Calculations on HfZrGeSnO₈ (I4̄) with DFT-PBE yield a hole mass (harmonic mean over directions) of 3.004 m_e. With DFT-PBE, we obtain for NbTaNa₂O₆ (P4/mmm) (remark: doubtful) a hole mass (harmonic mean over directions) of 1.696 m_e. With optB88-vdW, we obtain for gamma-gallium(II) selenide (R3m) (under biaxial strain of -1% in the (0001) plane) a hole mass (harmonic mean over directions) of 0.206 m_e, an energy relative to the unstrained cell of 1.416 meV/atom and a mean in-plane stress, positive in tension of -0.899 GPa. Experiment gives GaSe (phase not stated) a hole mass of 0.5 m_e (density-of-states, approximate value, p-type, Hall constant). With DFT-PBE, we obtain for BaCaTi2O6 (Imm2) (remark: doubtful) a hole mass (harmonic mean over directions) of 1.403 m_e. Calculations on NbTaLi₂O₆ (R3̄) (under an applied pressure of 8 GPa) with DFT-PBE (remark: doubtful) yield a hole mass (harmonic mean over directions) of 1.673 m_e. With DFT-PBEsol, we obtain for Zn2Sn3O8 (P63mc) (remark: doubtful) a hole mass (harmonic mean over directions) of 3.106 m_e. Calculations on AlScN₂ (P4̄m2) with DFT-r2SCAN yield a hole mass (harmonic mean over directions) of 1.918 m_e. With rev-vdW-DF2, we obtain for MgGeO₂ (P4mm) (under an applied pressure of 1.5 GPa) a hole mass (harmonic mean over directions) of 1.163 m_e. With DFT-PBE, we obtain for AlGa₄P₅ (Cm) (under biaxial strain of +1% in the (001) plane) a hole mass (harmonic mean over directions) of 0.227 m_e, an energy relative to the unstrained cell of 1.815 meV/atom and a mean in-plane stress, positive in tension of 1.485 GPa. With DFT-PBEsol, we obtain for Al2PSb (R3m) (+2.4% shear strain between [1-100] and [11-20]) a hole mass (harmonic mean over directions) of 0.224 m_e, an energy relative to the unstrained cell of 1.879 meV/atom and a shear stress of 0.928 GPa. Calculations on Ga₃ScO₆ (R3) with DFT (LDA) yield a hole mass (harmonic mean over directions) of 1.899 m_e. With vdW-DF-cx, we obtain for rhombohedral RbGeI3 (R3m) (-3% biaxial strain in the (10-10) plane) (remark: doubtful: the k-mesh, or the interpolation on it, may be too coarse) a hole mass (harmonic mean over directions) of 0.070 m_e and an energy relative to the unstrained cell of 6.762 meV/atom. Calculations on BaSrTi₂O₆ (BST50) (Cm) (under biaxial strain of -0.8% in the (010) plane) with DFT-PBEsol yield a hole mass (harmonic mean over directions) of 1.152 m_e, an energy relative to the unstrained cell of 1.669 meV/atom and a mean in-plane stress, positive in tension of -2.492 GPa. With DFT-PBE, we obtain for TeMoO₆ (P4/mbm) (remark: doubtful) a hole mass (harmonic mean over directions) of 1.758 m_e. With DFT-r2SCAN, we obtain for Li2SrSnS4 (I-42m) a hole mass (harmonic mean over directions) of 0.875 m_e. Calculations on SnSi5C6 (P3m1) with LAK yield a hole mass (harmonic mean over directions) of 0.625 m_e.